Fm-3m CaF2(110) on Im-3m Ta(110) was studied in r2SCAN+rVV10 (remark: this method missed its lab check), where its out-of-plane ε∞ of the film equals 2.21. Within r2SCAN+rVV10, Ta2O5(100) (C2/c)/MoN(11-20) (P63mc) (remark: this method missed its lab check) is found to have an out-of-plane ε∞ of the film of 5.12. Pnma CaZrO3(001) on Im-3m Nb(110) was studied in r2SCAN+rVV10 (remark: this method missed its lab check), where its out-of-plane ε∞ of the film equals 4.29. C(111) (Fd-3m)/W(111) (Im-3m) was studied in r2SCAN+rVV10 (remark: this method missed its lab check), where its out-of-plane ε∞ of the film equals 5.88. Fm-3m BaF2(111) on graphene was studied in r2SCAN+rVV10 (remark: this method missed its lab check), where its out-of-plane ε∞ of the film equals 2.30. Within r2SCAN+rVV10, CaZrO3(010) (Pnma)/CoSi2(110) (Fm-3m) (remark: carriers leaked into the film; this method missed its lab check) is found to have an out-of-plane ε∞ of the film of 4.23. Within r2SCAN+rVV10, I-42m Zr3GeO8(101) on Fm-3m Ag(111) (remark: this method missed its lab check) is found to have an out-of-plane ε∞ of the film of 4.86. BeO(11-20) (P63mc)/WN(10-10) (P-6m2) was studied in r2SCAN+rVV10 (remark: this method missed its lab check), where its out-of-plane ε∞ of the film equals 2.95.